Relaxed structures from a DFT study of Cd on Zn's site at the threading mixed (a+c) dislocation in ZnO (P63mc)

They can include metastable forms and reference structures, such as a clean host or a free molecule. Learned potentials proposed many of the starting structures, and made any amorphous part.

The defect in the dipole's cell (CdO336Zn335), relaxed in r2SCAN:
672
Lattice="19.4025 -19.5811 2.2742 19.1206 19.5811 -3.3933 0 0 10.4225" pbc="T T T"
O 21.892 9.299 -1.961
O 17.095 12.108 -2.014
O 23.55 12.126 -1.99
O 15.597 14.996 -1.964
O 20.341 12.105 -1.93
Zn 28.357 7.489 -1.76
O 18.889 14.917 -1.827
O 22.13 14.927 -1.82
Zn 13.812 10.291 -1.661
Zn 26.727 10.249 -1.61
O 17.657 17.721 -1.614
O 20.872 17.713 -1.609
Zn 15.408 7.356 -1.514
Zn 15.457 13.077 -1.468
Zn 26.886 4.734 -1.371
Zn 25.15 7.483 -1.424
Zn 17.017 10.213 -1.427
Zn 23.51 10.26 -1.388
Zn 25.179 13.058 -1.404
Zn 18.688 7.418 -1.311
Zn 21.946 7.455 -1.28
Zn 20.274 10.229 -1.33
Zn 18.709 13.018 -1.303
Zn 21.955 13.041 -1.284
Zn 17.246 15.823 -1.187
Zn 20.508 4.663 -1.103
Zn 23.731 4.679 -1.145
Zn 20.511 15.824 -1.13
Zn 35.777 0.893 -0.972
Zn 28.862 2.104 -0.976
Zn 32.602 1.257 -0.896
Zn 25.732 1.913 -0.91
Zn 19.273 18.617 -0.895
Zn 19.348 1.901 -0.82
Zn 22.544 1.898 -0.831
Zn 30.656 -0.509 -0.691
O 32.907 4.748 -0.655
Zn 21.324 -0.895 -0.486
Zn 24.522 -0.894 -0.514
Zn 27.693 -0.844 -0.539
O 8.457 1.941 -0.517
O 11.654 1.885 -0.533
Zn 34.609 3.753 -0.421
O 7.227 4.708 -0.288
Zn 26.579 -3.665 -0.162
Zn 13.008 0.554 -0.218
O 31.695 -4.402 -0.131
O 10.555 4.626 -0.127
O 9.033 7.481 -0.084
Zn 29.872 -3.543 0.028
Zn 3.661 0.913 0.029
Zn 6.854 0.928 0.01
Zn 10.03 0.873 -0.002
O 29.869 4.761 0.029
O 10.695 10.324 0.057
Zn 28.383 -6.425 0.157
Zn 17.029 -3.75 0.152
Zn 5.594 3.733 0.244
O 12.306 7.39 0.168
O 28.266 7.526 0.205
Zn 8.839 3.713 0.306
O 13.866 10.31 0.334
Zn 31.558 3.932 0.407
O 13.954 4.406 0.353
Zn 7.369 6.543 0.435
O 26.66 10.292 0.358
Zn 31.616 -6.322 0.468
Zn 12.126 3.57 0.515
O 15.467 7.364 0.485
O 25.111 7.487 0.543
O 15.504 13.111 0.522
O 12.341 -4.738 0.64
O 26.841 4.708 0.596
Zn 10.597 6.469 0.603
Zn 29.94 6.621 0.624
O 17.051 10.231 0.561
O 20.275 10.243 0.65
O 23.477 10.284 0.585
O 25.12 13.112 0.57
Zn 15.579 -6.585 0.69
O 33.837 -1.734 0.674
O 18.713 7.406 0.675
O 21.942 7.445 0.696
O 18.718 13.054 0.68
O 21.929 13.081 0.693
O 10.74 -7.5 0.805
O 17.242 4.55 0.777
O 23.734 4.644 0.83
Zn 12.23 9.283 0.795
Zn 28.331 9.378 0.819
O 17.266 15.883 0.803
Zn 33.329 -3.649 0.871
O 20.523 4.621 0.881
Zn 13.822 6.327 0.937
O 20.492 15.88 0.853
Zn 14.044 -3.939 1.048
O 35.785 0.991 1.01
O 28.939 1.97 1
Zn 13.795 12.202 0.961
O 32.606 1.327 1.075
O 25.769 1.85 1.07
Zn 26.767 6.597 1.082
Zn 15.395 9.267 1.071
Zn 25.118 9.353 1.13
O 19.244 18.685 1.084
O 7.587 -7.471 1.188
Zn 12.42 -6.601 1.224
O 9.293 -4.696 1.212
O 16.163 1.717 1.184
O 19.369 1.828 1.165
O 22.573 1.843 1.151
Zn 28.476 3.85 1.17
Zn 18.651 9.297 1.25
Zn 17.064 12.103 1.205
Zn 23.56 12.131 1.249
Zn 15.565 14.946 1.245
O 30.617 -0.561 1.259
Zn 17.07 6.472 1.255
Zn 23.573 6.537 1.323
Zn 21.903 9.325 1.273
Zn 20.331 12.103 1.3
Zn 10.817 -9.352 1.406
O 27.706 -0.94 1.429
Zn 35.498 -0.93 1.407
Zn 15.576 3.623 1.358
Zn 20.339 6.523 1.375
Zn 18.871 14.886 1.397
Zn 22.117 14.906 1.413
O 6.195 -4.639 1.47
O 11.329 -1.956 1.516
O 21.343 -0.967 1.497
O 24.55 -0.961 1.466
Zn 25.358 3.737 1.475
O 34.537 3.879 1.53
O 14.923 -1.38 1.557
O 18.122 -1.026 1.561
Zn 32.508 -0.656 1.597
Zn 18.892 3.723 1.555
Zn 22.151 3.733 1.579
Zn 17.647 17.661 1.614
Zn 20.853 17.674 1.621
Zn 9.248 -6.581 1.706
O 4.962 -1.837 1.749
O 8.165 -1.829 1.656
O 12.966 0.581 1.736
Zn 10.943 -3.845 1.765
O 23.356 -3.754 1.786
O 26.623 -3.75 1.829
Zn 27.42 0.984 1.773
Zn 30.703 1.499 1.814
Zn 34.267 1.958 1.829
O 20.135 -3.764 1.866
Zn 17.818 0.9 1.928
Zn 20.987 0.94 1.898
Zn 24.197 0.946 1.859
O 20.146 -14.889 2.044
O 23.364 -14.881 1.96
O 21.906 -6.548 2.039
O 25.149 -6.536 2.01
O 29.96 -3.652 2.032
O 10.049 0.948 1.97
O 3.682 0.957 2.009
O 6.882 0.979 1.989
O 21.905 -12.114 2.12
O 25.153 -12.093 2.086
O 23.572 -9.325 2.105
O 26.836 -9.296 2.145
O 28.423 -6.472 2.144
O 16.966 -3.888 2.113
Zn 7.819 -3.718 2.089
Zn 14.85 0.628 2.106
O 20.343 -9.344 2.217
O 18.693 -6.596 2.234
Zn 4.623 -3.724 2.228
Zn 22.963 -1.855 2.213
Zn 26.162 -1.844 2.215
Zn 29.379 -1.73 2.173
O 5.617 3.78 2.229
Zn 19.863 -18.699 2.347
O 16.987 -14.832 2.255
O 18.695 -12.095 2.298
Zn 19.766 -1.862 2.276
Zn 13.048 -1.461 2.339
Zn 9.825 -0.977 2.344
O 31.373 3.667 2.27
O 8.881 3.779 2.295
Zn 16.584 -1.978 2.376
Zn 6.585 -0.924 2.427
O 7.39 6.58 2.418
Zn 21.777 -15.879 2.55
O 17.114 -9.338 2.495
O 31.677 -6.324 2.471
Zn 21.77 -4.647 2.531
Zn 24.989 -4.629 2.501
Zn 3.361 -0.94 2.475
O 12.208 3.672 2.518
O 15.483 -12.088 2.639
Zn 28.286 -4.544 2.623
Zn 33.048 4.636 2.576
O 10.638 6.505 2.591
O 29.853 6.528 2.592
Zn 18.593 -15.901 2.678
Zn 23.542 -13.055 2.682
Zn 25.205 -10.231 2.737
Zn 23.541 -7.442 2.682
Zn 26.782 -7.401 2.719
O 15.488 -6.553 2.655
Zn 18.632 -4.697 2.713
Zn 11.731 1.738 2.686
Zn 2.086 1.853 2.736
Zn 5.288 1.882 2.704
Zn 8.493 1.873 2.714
Zn 20.33 -13.076 2.784
Zn 21.986 -10.265 2.78
Zn 28.441 -10.223 2.837
Zn 20.352 -7.473 2.802
O 12.272 9.284 2.791
O 28.257 9.317 2.786
O 13.917 -9.316 2.913
Zn 30.03 -7.351 2.917
O 13.846 -3.675 2.9
O 33.407 -3.579 2.878
Zn 7.242 4.677 2.937
O 13.876 6.324 2.941
Zn 17.157 -13.043 3.04
Zn 18.784 -10.258 2.974
O 13.85 12.195 2.962
O 12.311 -12.06 3.113
Zn 17.165 -7.474 3.097
Zn 31.588 -4.4 3.05
O 28.34 3.718 3.135
Zn 10.535 4.582 3.084
O 26.688 6.522 3.051
Zn 9.008 7.475 3.135
O 15.436 9.247 3.068
O 25.075 9.316 3.1
O 12.33 -6.514 3.193
Zn 15.504 -4.665 3.201
O 17.104 6.431 3.244
O 18.669 9.277 3.234
O 21.892 9.298 3.249
O 17.096 12.104 3.197
O 23.55 12.126 3.221
O 15.601 14.983 3.248
Zn 15.592 -10.254 3.323
Zn 30.038 4.694 3.265
O 23.53 6.479 3.298
Zn 10.653 10.331 3.272
O 20.342 12.104 3.281
O 10.732 -9.289 3.373
O 35.473 -0.858 3.383
O 15.64 3.543 3.364
O 25.275 3.646 3.449
O 20.333 6.477 3.355
Zn 12.24 7.378 3.377
Zn 28.355 7.479 3.442
O 18.891 14.912 3.385
O 22.131 14.926 3.391
Zn 13.988 -13.009 3.481
O 18.896 3.655 3.545
Zn 13.838 4.403 3.533
Zn 13.812 10.289 3.549
Zn 14.003 -7.474 3.56
O 32.44 -0.621 3.554
O 22.111 3.659 3.56
Zn 26.727 10.246 3.6
O 17.674 17.712 3.598
O 20.879 17.71 3.603
O 9.162 -6.508 3.674
O 10.803 -3.709 3.729
Zn 15.406 7.355 3.697
Zn 15.458 13.068 3.746
Zn 12.407 -10.224 3.775
O 24.121 0.857 3.839
O 27.32 0.877 3.751
O 30.622 1.34 3.808
O 34.254 2.089 3.795
Zn 25.147 7.485 3.786
Zn 17.017 10.21 3.784
Zn 23.51 10.26 3.823
Zn 25.18 13.056 3.807
Zn 12.508 -4.681 3.889
Zn 33.842 -1.874 3.89
O 17.774 0.827 3.904
O 20.936 0.86 3.877
Zn 26.863 4.745 3.852
Zn 18.687 7.417 3.901
Zn 21.944 7.454 3.931
Zn 20.274 10.227 3.881
Zn 18.71 13.015 3.908
Zn 21.956 13.04 3.927
Zn 17.203 4.603 3.986
Zn 17.247 15.819 4.022
Zn 10.838 -7.456 4.051
O 7.732 -3.638 4.061
O 14.77 0.574 4.066
Zn 28.85 2.076 4.121
Zn 20.505 4.663 4.107
Zn 23.725 4.676 4.065
Zn 20.512 15.822 4.081
O 4.57 -3.661 4.206
O 22.913 -1.927 4.192
O 26.12 -1.922 4.194
O 29.291 -1.881 4.157
Zn 35.77 0.899 4.242
O 19.875 -18.643 4.328
O 19.713 -1.938 4.254
O 12.962 -1.327 4.302
O 9.735 -0.885 4.331
Zn 32.582 1.251 4.26
Zn 25.732 1.906 4.302
Zn 19.282 18.616 4.316
Zn 7.63 -7.459 4.434
O 16.586 -2.105 4.353
O 6.515 -0.849 4.408
Zn 30.672 -0.572 4.446
Zn 16.146 1.852 4.394
Zn 19.347 1.9 4.389
Zn 22.542 1.897 4.377
O 21.784 -15.832 4.529
Zn 9.327 -4.724 4.46
O 21.71 -4.693 4.506
O 24.961 -4.67 4.484
O 3.313 -0.875 4.455
O 32.935 4.795 4.531
O 28.294 -4.595 4.621
O 18.578 -15.834 4.652
O 23.543 -13.02 4.66
O 25.209 -10.215 4.717
O 23.517 -7.451 4.659
O 26.795 -7.41 4.706
O 18.536 -4.758 4.679
Zn 6.193 -4.659 4.71
Zn 21.323 -0.895 4.725
Zn 24.52 -0.892 4.695
Zn 27.692 -0.837 4.693
O 2.04 1.911 4.713
O 5.246 1.939 4.683
O 8.458 1.94 4.694
O 11.654 1.884 4.678
O 20.309 -13.038 4.758
O 21.96 -10.248 4.754
O 28.471 -10.209 4.826
O 20.292 -7.486 4.77
Zn 11.249 -2.08 4.757
Zn 14.891 -1.303 4.789
Zn 18.105 -0.916 4.783
Zn 34.603 3.753 4.781
O 18.731 -10.248 4.942
O 30.084 -7.356 4.918
Zn 8.129 -1.881 4.886
O 7.227 4.708 4.923
O 17.106 -13.001 5.005
Zn 23.336 -3.689 5.013
Zn 26.582 -3.672 5.042
Zn 4.936 -1.874 4.979
Zn 13.008 0.553 4.993
Zn 18.302 -17.737 5.098
O 17.074 -7.511 5.063
O 31.692 -4.402 5.081
Zn 20.138 -3.683 5.098
O 10.555 4.626 5.084
O 9.033 7.48 5.127
Zn 23.403 -14.913 5.194
Zn 25.135 -6.485 5.242
O 15.348 -4.777 5.156
Zn 29.87 -3.536 5.249
Zn 3.661 0.912 5.239
Zn 6.855 0.927 5.221
Zn 10.031 0.872 5.209
O 29.84 4.793 5.234
Zn 20.21 -14.93 5.282
Zn 25.161 -12.096 5.316
O 15.511 -10.272 5.288
Zn 23.583 -9.298 5.34
Zn 21.915 -6.494 5.274
O 10.695 10.322 5.268
O 13.892 -13.048 5.444
Zn 21.944 -12.119 5.358
Zn 26.819 -9.274 5.371
Zn 28.383 -6.429 5.368
Zn 17.029 -3.75 5.363
O 12.306 7.389 5.379
O 28.249 7.543 5.409
Zn 17.087 -14.892 5.509
Zn 18.767 -12.111 5.542
Zn 20.383 -9.319 5.459
O 13.896 -7.523 5.525
Zn 18.734 -6.54 5.477
Zn 5.594 3.732 5.455
Zn 8.839 3.712 5.517
O 13.866 10.31 5.545
Zn 31.575 4.111 5.626
O 13.953 4.407 5.564
Zn 7.369 6.542 5.646
O 26.654 10.299 5.568
O 12.318 -10.273 5.741
Zn 17.185 -9.347 5.737
Zn 31.615 -6.323 5.677
Zn 12.126 3.57 5.726
O 15.466 7.365 5.696
O 15.502 13.115 5.736
O 26.804 4.735 5.816
Zn 10.596 6.469 5.814
Zn 29.924 6.654 5.834
O 25.099 7.497 5.754
O 17.05 10.233 5.772
O 23.473 10.289 5.796
O 25.118 13.115 5.781
Zn 15.578 -12.135 5.877
Zn 15.579 -6.588 5.901
O 12.34 -4.74 5.851
O 33.879 -1.77 5.883
O 18.71 7.407 5.886
O 21.936 7.448 5.907
O 20.273 10.245 5.861
O 18.716 13.056 5.891
O 21.927 13.084 5.904
O 10.739 -7.501 6.016
O 17.239 4.551 5.988
O 23.716 4.649 6.039
Zn 12.23 9.283 6.006
Zn 28.327 9.391 6.03
O 17.263 15.884 6.013
Zn 33.331 -3.664 6.083
O 28.765 1.999 6.072
O 20.515 4.623 6.092
Zn 13.822 6.327 6.149
O 20.489 15.882 6.065
Zn 14.005 -9.363 6.157
O 35.829 0.98 6.222
O 32.742 1.232 6.212
Zn 13.795 12.201 6.173
Zn 14.043 -3.944 6.257
O 25.724 1.852 6.284
Zn 26.757 6.619 6.302
Zn 15.394 9.267 6.283
Zn 25.113 9.361 6.343
O 19.237 18.686 6.296
Zn 12.417 -12.119 6.361
O 7.587 -7.474 6.399
Zn 12.419 -6.603 6.435
O 9.294 -4.697 6.423
O 30.667 -0.707 6.389
O 16.16 1.718 6.395
O 19.362 1.828 6.376
O 22.555 1.844 6.36
Zn 28.443 3.874 6.361
Zn 17.062 12.105 6.417
Zn 17.068 6.472 6.466
Zn 23.567 6.541 6.534
Zn 18.65 9.299 6.461
Zn 21.901 9.327 6.485
Zn 20.329 12.104 6.511
Zn 23.558 12.135 6.46
Zn 15.558 14.954 6.455
Zn 10.816 -9.354 6.616
Zn 35.517 -0.934 6.617
Zn 15.574 3.623 6.569
Zn 20.335 6.524 6.586
Zn 18.869 14.888 6.607
Zn 22.115 14.908 6.624
O 6.196 -4.64 6.681
O 11.329 -1.957 6.727
O 21.342 -0.967 6.709
O 24.547 -0.963 6.677
O 27.719 -0.923 6.669
Zn 25.336 3.74 6.685
O 34.548 3.873 6.738
O 14.924 -1.378 6.768
O 18.121 -1.025 6.772
Zn 32.543 -0.692 6.8
Zn 18.886 3.723 6.767
Zn 22.14 3.733 6.792
Zn 17.638 17.661 6.823
Zn 20.849 17.676 6.831
Zn 9.248 -6.582 6.917
O 8.166 -1.83 6.867
O 12.965 0.58 6.948
Zn 10.943 -3.846 6.976
O 23.355 -3.756 6.997
O 26.621 -3.752 7.035
O 4.965 -1.839 6.96
Zn 27.37 0.999 7.002
Cd 30.683 1.547 6.983
Zn 34.31 1.949 7.041
O 18.251 -17.668 7.072
O 20.136 -3.763 7.077
Zn 17.813 0.9 7.14
Zn 20.975 0.938 7.11
Zn 24.167 0.94 7.072
O 23.365 -14.882 7.171
O 21.906 -6.548 7.25
O 25.149 -6.537 7.222
O 10.05 0.948 7.181
O 3.69 0.955 7.22
O 6.885 0.978 7.2
O 20.147 -14.89 7.254
O 21.907 -12.114 7.331
O 25.153 -12.095 7.296
O 23.573 -9.325 7.316
O 16.966 -3.886 7.324
Zn 7.819 -3.719 7.3
O 29.95 -3.673 7.255
Zn 14.848 0.629 7.318
O 20.345 -9.343 7.429
O 26.835 -9.3 7.356
O 18.695 -6.593 7.444
O 28.42 -6.481 7.356
Zn 4.624 -3.725 7.439
Zn 22.961 -1.858 7.424
Zn 26.163 -1.849 7.413
Zn 29.396 -1.745 7.399
O 5.62 3.78 7.44
O 16.991 -14.831 7.472
O 18.7 -12.094 7.509
Zn 19.765 -1.863 7.487
O 31.403 3.75 7.462
O 8.882 3.779 7.507
Zn 19.862 -18.698 7.556
Zn 16.584 -1.977 7.587
Zn 13.05 -1.464 7.551
Zn 9.826 -0.978 7.555
Zn 6.587 -0.924 7.638
O 7.391 6.581 7.629
O 17.12 -9.33 7.704
O 31.678 -6.328 7.681
Zn 21.769 -4.648 7.742
Zn 24.988 -4.63 7.712
Zn 3.365 -0.94 7.686
O 12.21 3.672 7.73
Zn 21.777 -15.88 7.76
O 15.5 -12.069 7.843
Zn 28.275 -4.557 7.833
Zn 33.101 4.649 7.818
O 10.639 6.505 7.802
O 29.851 6.543 7.8
Zn 18.594 -15.903 7.887
Zn 23.543 -13.056 7.893
Zn 25.205 -10.233 7.949
Zn 23.54 -7.443 7.893
Zn 26.779 -7.406 7.931
O 15.489 -6.55 7.866
Zn 18.632 -4.695 7.924
Zn 11.731 1.738 7.897
Zn 2.097 1.854 7.948
Zn 5.292 1.883 7.916
Zn 8.495 1.873 7.926
Zn 20.332 -13.078 7.995
Zn 21.986 -10.266 7.991
Zn 28.441 -10.224 8.049
Zn 20.353 -7.472 8.013
O 12.273 9.286 8.002
O 28.257 9.322 7.997
O 13.92 -9.311 8.124
Zn 30.03 -7.353 8.128
O 13.845 -3.672 8.109
O 33.398 -3.571 8.094
Zn 7.245 4.678 8.148
Zn 17.162 -13.041 8.249
Zn 18.786 -10.256 8.185
O 13.877 6.324 8.152
O 13.851 12.196 8.174
O 12.313 -12.053 8.329
Zn 17.168 -7.468 8.308
Zn 31.584 -4.404 8.261
O 28.37 3.695 8.34
Zn 10.537 4.582 8.296
O 26.697 6.521 8.271
Zn 9.009 7.476 8.347
O 15.437 9.248 8.279
O 25.076 9.315 8.312
O 12.331 -6.511 8.404
Zn 15.504 -4.662 8.412
O 18.669 9.278 8.446
Zn 15.6 -10.239 8.535
Zn 30.041 4.718 8.487
O 17.105 6.431 8.456
O 23.532 6.48 8.509
Zn 10.653 10.333 8.483
O 10.731 -9.284 8.584
O 35.459 -0.86 8.597
O 15.642 3.544 8.576
O 20.335 6.477 8.567
Zn 12.241 7.379 8.588
Zn 14.01 -12.968 8.692
O 25.285 3.653 8.661
Zn 13.839 4.403 8.745
Zn 14.004 -7.469 8.771
O 32.408 -0.59 8.771
O 18.899 3.655 8.758
O 22.117 3.66 8.774
O 9.161 -6.505 8.885
O 10.803 -3.708 8.941
Zn 12.408 -10.213 8.986
O 27.358 0.912 8.994
O 34.256 2.084 9.016
Zn 12.509 -4.678 9.101
Zn 33.811 -1.856 9.098
O 17.776 0.827 9.116
O 20.94 0.861 9.09
O 24.129 0.859 9.054
O 30.649 1.419 9.185
Zn 17.205 4.604 9.198
Zn 10.838 -7.451 9.262
O 7.731 -3.637 9.272
O 14.771 0.575 9.278
O 4.569 -3.659 9.417
O 22.915 -1.926 9.403
O 26.122 -1.92 9.392
O 29.328 -1.858 9.386
O 19.893 -18.647 9.537
O 19.714 -1.938 9.465
O 12.962 -1.327 9.514
O 9.735 -0.884 9.542
Zn 7.628 -7.453 9.646
O 16.586 -2.105 9.564
O 6.514 -0.848 9.62
Zn 16.147 1.852 9.606
O 21.789 -15.832 9.74
Zn 9.327 -4.722 9.671
O 21.71 -4.692 9.717
O 24.962 -4.667 9.696
O 3.31 -0.874 9.667
O 28.291 -4.589 9.832
O 18.59 -15.834 9.863
O 23.545 -13.019 9.872
O 25.209 -10.214 9.929
O 23.517 -7.45 9.87
O 26.795 -7.408 9.918
O 18.535 -4.758 9.891
Zn 6.191 -4.656 9.922
O 2.039 1.911 9.925
O 5.245 1.94 9.895
O 20.311 -13.036 9.969
O 21.961 -10.247 9.965
O 28.472 -10.208 10.038
O 20.292 -7.486 9.982
Zn 11.249 -2.078 9.969
Zn 14.891 -1.302 10
Zn 18.106 -0.916 9.995
O 30.084 -7.353 10.13
Zn 8.128 -1.879 10.098
O 17.107 -13 10.215
O 18.731 -10.248 10.153
Zn 23.335 -3.688 10.225
Zn 4.934 -1.872 10.191
Zn 18.329 -17.737 10.312
O 17.073 -7.51 10.275
Zn 20.138 -3.683 10.31
Zn 23.407 -14.912 10.405
O 15.346 -4.775 10.367
Zn 20.218 -14.928 10.495
Zn 25.162 -12.094 10.527
O 15.513 -10.269 10.5
Zn 21.915 -6.494 10.486
Zn 25.135 -6.483 10.453
Zn 21.946 -12.117 10.569
Zn 23.584 -9.297 10.551
Zn 26.82 -9.273 10.583
Zn 17.098 -14.892 10.712
O 13.902 -13.043 10.656
Zn 20.384 -9.319 10.671
O 13.896 -7.521 10.736
Zn 18.735 -6.54 10.69
Zn 18.77 -12.111 10.753
O 12.319 -10.27 10.951
Zn 17.187 -9.345 10.95
Zn 15.587 -12.129 11.096
Zn 14.006 -9.361 11.37
Zn 12.423 -12.116 11.57
O 18.252 -17.668 12.287
